First-principles data

crystal  space group  theory  mean distance from Na to its 12 nearest neighbours [Å]
orthorhombic KNaBi8O12I2  Immm, No. 71  GGA-PBEsol  3.429
orthorhombic KNaLa2Sn4O12  Pmm2, No. 25  GGA-PBE  3.029
orthorhombic KNaTaNbO6  Pmm2, No. 25  GGA-PBE  2.840